Computed values

* ZrO2 (polar orthorhombic Pca2₁) doped with Sr on 9.38% of the cation sublattice and charge-balanced by vacancies on 4.69% of O sites, zero pressure, one Zr29Sr3O61 SQS: HSE06 (remark: not checked against measurements; the polar phase is strongly distorted) Hill bulk modulus 180 GPa, Hill shear modulus 78 GPa
* aqueous cleavage of the Si-N bond of Si(NH2)3-NHSiH3 (a cluster model of silicon nitride) by water (helped by NH4⁺), 3 additional explicit water molecules, 1 M etchant, associative mechanism: ωB97M-V/SMD//B3LYP-D4 (remark: this method missed its lab check; probably overstates the barrier, as another protonated group would leave first; ωB97M-V's Si-N barriers are far below those from measured etch rates) gas-phase electronic part of the Gibbs energy barrier at 25 °C 95.2 kJ/mol, continuum solvation part of the Gibbs energy barrier at 25 °C -30.2 kJ/mol, zero-point part of the Gibbs energy barrier at 25 °C -14.3 kJ/mol, thermal enthalpy part of the Gibbs energy barrier at 25 °C 0.2 kJ/mol, entropic (-TΔS) part of the Gibbs energy barrier at 25 °C -1.3 kJ/mol
* boron–cadmium neutral-atom pair in isolation, lowest state found, impact parameter b = 0, vs. Ecm: scalar-relativistic r²SCAN (remark: not checked against measurements) distance of closest approach (at 1 eV) 1.772 Å, distance of closest approach (at 3 eV) 1.596 Å, distance of closest approach (at 10 eV) 1.334 Å, distance of closest approach (at 30 eV) 1.074 Å, distance of closest approach (at 100 eV) 0.812 Å, distance of closest approach (at 300 eV) 0.605 Å
* gas-phase reaction Si(OMe)3(OAc) → Si(OMe)3 + OAc: ωB97M-V//PBE0-D3(BJ) (remark: not checked against measurements) bond dissociation enthalpy at 298 K 541.0 kJ/mol, Gibbs energy of reaction at 298 K and 1 bar 483 kJ/mol, Gibbs energy of reaction at 500 K and 1 bar 443 kJ/mol, Gibbs energy of reaction at 700 K and 1 bar 404 kJ/mol
* baddeleyite-type HfO2, F replacing O, minimum-energy configuration at every charge state: DD-r²SCAN (remark: not checked against measurements) transition level above valence band (+1/0) 6.08 eV, pressure coefficient of the transition level's height above the valence band (+1/0) 22 meV/GPa, pressure coefficient of the transition level's depth below the conduction band (+1/0) -14 meV/GPa
* amorphous oxide with a metal composition of In:Ga:Zn = 2:1:3, Zn atom (bonded to 4 O; 3.51 Å from the defect) at an O vacancy (charge +2; the missing O was bonded to 1 In, 1 Ga and 2 Zn; nearest metals Zn at 1.8 Å, In at 2.1 Å, Zn at 2.5 Å, Ga at 2.7 Å and Zn at 3.1 Å): r²SCAN (remark: not checked against measurements; a learned potential made the glass; includes a lasting rearrangement of the glass; without the cell's charged background, about 0.2 eV higher per unit of positive charge; with the core hole its sign may differ) initial-state Zn 1s binding-energy shift (relative to its element's mean in the defect-free film) 0.16 eV, initial-state Zn 1s binding-energy shift (relative to the same atom without the defect) 0.13 eV
* metathesis reaction MoO2F2 + Al(CH3)2Cl → MoO2ClF + Al(CH3)2F in the gas phase: collision-limit rate theory on r²SCAN-D4//ωB97X-D3(BJ) (remark: not checked against measurements; no saddle was found, and the real rate may be far lower) log10 of an upper bound on the rate constant in cm³ molecule⁻¹ s⁻¹ (100 °C, high-pressure limit) -9.5, log10 of an upper bound on the rate constant in cm³ molecule⁻¹ s⁻¹ (200 °C, high-pressure limit) -9.5, log10 of an upper bound on the rate constant in cm³ molecule⁻¹ s⁻¹ (300 °C, high-pressure limit) -9.5, log10 of an upper bound on the rate constant in cm³ molecule⁻¹ s⁻¹ (400 °C, high-pressure limit) -9.4
* first intermediate in the aqueous cleavage of the Si-O bond of Si(OSi(OH)3)(OH)2-OSi(OH)3 (a cluster model of SiO2) by HF2⁻, 3 further explicit waters, etchant at 1 mol/L, associative path; at this point: adduct: ωB97M-V/SMD//B3LYP-D4 Si-O Wiberg bond order (bond to the leaving group) 0.55, intrinsic atomic orbital charge on the central Si 1.92 e, intrinsic atomic orbital charge on the leaving O -1.05 e, Si-F Wiberg bond order (new bond) 0.48
* metathesis reaction RhCl(CO)2 + SiH(CH3)3 → RhH(CO)2 + SiCl(CH3)3 in the gas phase: r²SCAN-D4//ωB97X-D3(BJ) (remark: not checked against measurements) transition-state enthalpy at 298 K (relative to the separated reactants, singlet path, step 1 of 2) -98.9 kJ/mol
* reaction MoO2Cl2(g) + 3/2 Si2H6(g) → Mo(s) + SiCl2(g) + 2 SiO(g) + 9/2 H2(g): CCSD(T) with measured sublimation enthalpies reaction enthalpy at 298 K 1.56 eV
* perovskite SrZrO3, (001) film at -1% biaxial strain, space group P21/m: LDA (remark: not checked against measurements) computed band gap 3.8 eV
* rock-salt MgO, Ga replacing Mg: r²SCAN (remark: this charge state isn't settled) distance from the Ga atom to its nearest neighbour, O (charge 0) 2.18 Å, displacement of the Ga atom from the lattice site (charge 0) 0.00 Å
* gas-phase unimolecular decomposition of the HfBr4 cation to HfBr3 + Br⁺: ωB97M-V//ωB97X-D3(BJ) (remark: not checked against measurements) dissociation energy at 0 K 5.68 eV
* *CFO → *CO + *F over Ru(0001): harmonic transition-state theory on optB88-vdW//rev-vdW-DF2 (remark: the same calculation in rev-vdW-DF2 missed its lab check on barriers) log10 of the forward rate constant in s⁻¹ (200 °C) 9.6, log10 of the forward rate constant in s⁻¹ (300 °C) 10.2, log10 of the forward rate constant in s⁻¹ (400 °C) 10.5, log10 of the backward rate constant in s⁻¹ (300 °C, per site at unit coverages) -0.8
* OH-terminated amorphous Ta2O5 (4.7 OH nm⁻²), HfCl4 adsorbed on a full inhibitor layer of (dimethylamino)trimethylsilane (bound by SiMe3(NMe2) + H* → SiC3H9* + C2H7N; 3.9 per nm²), cell footprint 1.27 nm²: r²SCAN+rVV10 (remark: not checked against measurements; one patch of a glass that a learned potential made; the slab has a lower form) molecular adsorption energy (negative if bound) -0.41 eV
* OH-terminated amorphous SiO2 (4.1 OH nm⁻²), MoF6 adsorbed on a full inhibitor layer of butylphosphonic acid (bound by BuPO3H2 + OH* → PC4H10O3* + H2O; 3.4 per nm²), cell footprint 1.45 nm²: r²SCAN+rVV10 (remark: one patch of a glass that a learned potential made; the slab has a lower form) shortest distance from the molecule's F to an inhibitor's H 1.88 Å, shortest distance from the molecule's Mo to an inhibitor's O 2.14 Å, height of the precursor's Mo above the undisturbed layer's top heavy atom -6.1 Å, net Bader charge of the adsorbed molecule -0.26 e
* gas-phase reaction Al(dmap)I2 → Al(CH3N(CH2)CH2CH(CH3)O)I + HI, dmap: 1-dimethylamino-2-propoxide: transition-state theory on CCSD(T)//PBE0-D3(BJ) with Lindemann falloff (remark: the same calculation in ωB97M-V missed its lab check on main-group rates; the saddle lies below the separated products; a bond opens before this saddle, over an unknown barrier) log10 of an upper bound on the rate constant in s⁻¹ (300 °C, in 100 Pa of N2) -12.4
* aqueous-phase Si–C bond cleavage by H2O in Si(OH)F2-CH2SiH3 (SiC or SiCO cluster model), +3 explicit H2O, pure H2O, associative: LC-ωPBE-D3(BJ)/SMD//B3LYP-D4 (remark: this method missed its lab check; the change with temperature is unreliable) log10 of the Eyring rate per bond in s⁻¹ (80 °C, in pure water) -12.1, log10 of the Eyring rate per bond in s⁻¹ (160 °C, in pure water) -9.0
* CCHCHC adsorbed on Mo/Si-terminated tetragonal MoSi2(110): rev-vdW-DF2 (remark: this method missed its lab check) formation energy (against CH4(g) and H2(g)) 4.08 eV
* initially bare TiN(100) after substitution of 1.4 N per nm², each by 3 F, removal of one surface atom as TiF(g), simulation cell with a 0.71 nm² cross-section parallel to the surface: rev-vdW-DF2//r²SCAN+rVV10 (remark: not checked against measurements; an upper bound) removal energy (at the easiest site found, with any ligands taken from the surface) 7.00 eV
* gas-phase reaction Si(CH3)3(NHSi(CH3)3) + cyclo[NHSiH2NHSiH2] → Si(CH3)3(cyclo[NSiH2NHSiH2]) + Si(CH3)3(NH2), second reactant: a molecular model of a silazane ring of two Si; surface modeled: silicon nitride: transition-state theory with Eckart tunneling on r²SCAN-D4//ωB97X-D3(BJ) (remark: not checked against measurements; a structure keeps a stray imaginary mode) log10 of the rate constant in cm³ molecule⁻¹ s⁻¹ (100 °C, high-pressure limit) -35.5, log10 of the rate constant in cm³ molecule⁻¹ s⁻¹ (200 °C, high-pressure limit) -31.5, log10 of the rate constant in cm³ molecule⁻¹ s⁻¹ (300 °C, high-pressure limit) -28.9, log10 of the rate constant in cm³ molecule⁻¹ s⁻¹ (400 °C, high-pressure limit) -27.0
* am-InGaZnO4, Ga atom (bonded to 4 O; 3.05 Å from the defect) at an O vacancy holding one H (charge +1; as H on metal; the missing O was bonded to 1 In, 1 Ga and 1 Zn; nearest metals Ga at 2.0 Å, In at 2.3 Å, Zn at 2.5 Å, Ga at 2.8 Å and Ga at 3.2 Å): HSE06 on r²SCAN geometries (remark: such values missed their lab check; a learned potential made the glass) quadrupole coupling C_Q of ⁷¹Ga 20.4 MHz
* bulk GaAs (F-43m) in which C substitutes for 6.25% of the As (N_C = 1.4×10²¹ cm⁻³), periodic neutral impurities, r2SCAN lattice of the undoped host, spin-orbit coupling neglected: LAK on r²SCAN geometries (remark: not checked against measurements) Fermi level below the valence band edge 0.315 eV, Fermi level below the conduction band edge 1.442 eV
* gas-phase dissociative ionization e⁻ + GeH2(iBu) → GeH(iBu)⁺ + H + 2 e⁻: B2GP-PLYP-D3(BJ)//ωB97X-D3(BJ) (remark: not checked against measurements) thermochemical threshold energy at 0 K 10.17 eV